DFT results

Compound & Symmetry & System & Functional & Remark & Result \\
\hline
gas-phase dissociation ZnCl2(NHMe2) → ZnCl2 + HNMe2 & - & - & PBE0-D3(BJ)//ωB97X-D3(BJ) & not checked against measurements & dissociation energy at 0 K 1.06 eV \\
beta-Ga$_2$O$_3$ & C2/m, No. 12 & O$_{\mathrm{i}}$–S$_{\mathrm{O}}$, charge 0, on the O site with 3 Ga at 1.84 to 1.94 Å, atom: S with 1 O at 1.55 Å and 3 Ga at 2.25 to 2.30 Å, part of the defect & DFT-r2SCAN & - & ground-state Bader charge of S 0.20 e \\
isolated Ca⁰–Pd⁰ atom pair & - & lowest electronic state found, relative to the separate atoms & scalar-relativistic PBE0 & not checked against measurements & interaction potential at an internuclear distance of 0.25 Å 9567.4 eV; interaction potential at an internuclear distance of 0.3 Å 6384.5 eV; interaction potential at an internuclear distance of 0.35 Å 4308.8 eV; interaction potential at an internuclear distance of 0.4 Å 3007.0 eV; interaction potential at an internuclear distance of 0.45 Å 2169.3 eV; interaction potential at an internuclear distance of 0.5 Å 1604.2 eV \\
amorphous Si3N4 with 4.3 NH2 and 4.3 NH per nm² & - & reaction N-H* + Ru(C6H6)(chd) → N-Ru(chd)(C6H6·H)* (Ru(C6H6)(chd) = (benzene)(1,3-cyclohexadiene)ruthenium), 1.16 nm² cell & optB88-vdW//r2SCAN+rVV10 & r2SCAN+rVV10 missed its lab check on barriers; a lower path may exist; its edge-sharing tetrahedra may be unusually reactive; one patch of a glass that a learned potential made; the slab has a lower form & surface reaction barrier starting from the adsorbed state 1.83 eV; TS energy relative to separated reactants 0.79 eV \\
SiHMe3 adsorbed on bare α-quartz SiO2(0001), closed by siloxane bridges & - & coverage 0.70 per nm², intact & HSE06-D3//r2SCAN+rVV10 & not checked against measurements & adsorption energy E$_{ads}$ (negative = exothermic) -0.40 eV \\
perovskite-type PrScO$_3$ & - & stress-free, space group Pnma, pseudocubic axes a ≤ b ≤ c & DFT-PBEsol & - & cell parameter a 4.000 angstrom; unit cell parameter b 4.016 angstrom; c-axis lattice constant 4.016 angstrom; V/Z 64.48 Å³ \\
gaseous Ti(NH2)2(NMe2)⁺ & - & singlet, cation of: diamido(dimethylamido)titanium & ωB97X-D3(BJ) & - & center-to-ligand d$_{min}$(Ti–N) 1.812 angstrom; maximum centre-to-ligand Ti–N distance 1.845 angstrom; smallest angle subtended at titanium by two bonded nitrogen atoms 118 degrees; maximum bond angle θ(N-Ti-N) 121 degrees \\
aluminum- and titanium-doped HfO$_2$ in the nonpolar Pbcn o-phase (6.25% and 3.12% of cation sites, respectively) with a compensating oxygen deficiency of 1.56% of the O sites & - & stress-free, one quasi-random Hf29Al2TiO63 cell & DFT-r2SCAN & not checked against measurements & shortest pseudocubic lattice parameter 4.879 angstrom; pseudocubic lattice parameter b$_{pc}$, with a$_{pc}$ ≤ b$_{pc}$ ≤ c$_{pc}$ 5.181 angstrom; longest cell edge in the pseudocubic setting 5.688 angstrom \\
hydrolysis of TaO(OH)$_2$–OTaO(OH)$_2$ (a cluster mimicking Ta$_2$O$_5$) at the Ta–O bond promoted by NH$_3$(aq) & - & 3 further explicit waters, etchant at 1 mol/L, hydrolysis & LC-ωPBE-D3(BJ)/SMD//B3LYP-D4 & this method missed its lab check; in ωB97M-V/SMD it lies below a neighboring minimum, so is no barrier from that side; includes the metal's uptake of water; the metal may hold too few waters; forms with a further bridge, which can be much lower, were left out & free energy barrier to Ta–O bond breaking measured from the isolated reactants at 25 °C -32.7 kJ mol⁻¹ \\
4H-SiC & P63mc & Ni on Si's site, 4H polytype, charge 0, spin 1, on the hexagonal site of Si, about Cs symmetry, nucleus: Si with 4 C at 1.87 to 1.89 Å, 3.11 Å from the atom with the most spin, mean of 2 alike & DFT-HSE06 & the isotropic part lacks core polarization & smallest-magnitude principal value of the ²⁹Si hyperfine tensor -6.95 MHz; intermediate-magnitude principal value of the ²⁹Si hyperfine tensor -7.37 MHz; largest-magnitude principal value of the ²⁹Si hyperfine tensor -9.47 MHz \\
C$_2$H$_6$ on Al-terminated Al$_3$Ta(110) & - & - & rev-vdW-DF2 & - & intra-adsorbate C–H bond length 1.10 angstrom; d_C–C of the adsorbed species 1.53 angstrom \\
SiH$_3$OC(CH$_3$)(CHC(CH$_3$)(O))(a) fragmentation to acac(a) + SiH$_3$(a) on (011)-oriented IrSi with a terminating layer of Si (axes chosen so that b < a < c) & - & acac: acetylacetonate & r2SCAN+rVV10//rev-vdW-DF2 & not checked against measurements; a lower, chelated state may have been missed & ΔE$_r$ (each adsorbed species calculated separately) -1.55 eV \\